DFT results

compound & symmetry & functional & volume per atom [Å^3/atom] \\
\hline
ordered Cd$_{0.5}$Zn$_{0.5}$S & P3m1 & DFT-PBE & 23 \\